Task: estimate the rev-vdW-DF2 result for a SnSe2 monolayer on a polar CuInP2Se6 monolayer (commensurate √3×√3 on 1×1 cells, rotated by 30°, strain applied to the polar layer, as its dipole turns from pointing away from SnSe2 to pointing at it) (remark: not checked against measurements; sensitive to the choice of valence shells).
Answer: ΔE per unit area -0.81 meV/Å^2

Task: estimate the rev-vdW-DF2 result for single-layer WSe2 stacked on polar single-layer In2S3 with the α-In2Se3 structure (2×2 on (√3×√3)R30°, polar layer strained, dipole toward WSe2 minus dipole away from WSe2) (remark: not checked against measurements; rough, as the gap is nearly or fully closed; sensitive to the choice of valence shells).
Answer: ΔE per unit area 1.33 meV/Å^2

Task: estimate the HSE06-D3(BJ) on r2SCAN+rVV10 geometries result for monolayer SnSe2 on a polar monolayer of α-In2Se3-type Al2Se3 (1×1 on 1×1 cells, the polar layer strained to fit, as the polar layer's dipole switches from away from SnSe2 to toward it) (remark: not checked against measurements).
Answer: ΔE per unit area 1.00 meV/Å^2 and change in electrostatic potential discontinuity (vacuum above the slab minus vacuum below it) 3.753 V